Calculated properties

r2SCAN run on WMnPt₆ (P4/mmm, #123) finished: plasma energy = 2.63 eV, root-mean-square Fermi velocity = 2.67 ×10⁵ m/s, bulk resistivity × electron mean free path = 21.9 ×10⁻¹⁶ Ω m², min. plasma freq. = 2.13 eV, Drude plasma energy (maximum over directions) = 2.84 eV, electrical resistivity times electron mean free path (ρ·λ) for transport along the best axis = 18.5 ×10⁻¹⁶ Ω m²